DFT results

[r²SCAN] Br1 Sb1 Zn2 (#115): atomic volume = 28.3 A^3/atom